Simulation summary

| crystal | symmetry | method | remark | threshold energy for direct absorption of 1 per micrometer [eV] | calculated absorption onset energy minus bandgap [eV] | threshold energy for direct absorption of 10 per micrometer [eV] | direct optical absorption coefficient α at λ = 589 nm [per μm] | ideal solar cell efficiency η (thickness L = 0.5 μm, direct absorption) [%] |
|---|---|---|---|---|---|---|---|---|
| Cs3NdAc2Se6 (cesium neodymium actinium selenide) | C2/m | r2SCAN+rVV10 shifted to the HSE06 gap | 4f levels left out | 3.25 | 0.26 | 3.43 | 0.00 | 2.4 |